crystal & space group & case & theory & remark & mean electron mass [electron masses] \\
\hline
SnGeC14 & No. 111 & - & DFT-PBE & doubtful & 0.46 \\
InGaS2 & No. 187 & uniaxial [1-100] strain of -0.75% & PBE+D3(BJ) & - & 0.17 \\
In5AlP6 & No. 156 & - & DFT-PBE & - & 0.07 \\
GeTiO3 & Amm2 & - & DFT-PBEsol & - & 1.10 \\
ZrGeSiO6 & No. 3 & - & WC & - & 0.99 \\
HgBr2 (mercury(II) bromide) & - & two-dimensional crystal & PBE+D3(BJ) & - & 1.11 \\
In6P5As & No. 21 & - & DFT-PBE & doubtful: the gap is so narrow that the bands may be inverted & 0.02 \\
GeSiO4 & No. 4 & +1.5% biaxial strain parallel to (001) & GLLB-SC & - & 0.68 \\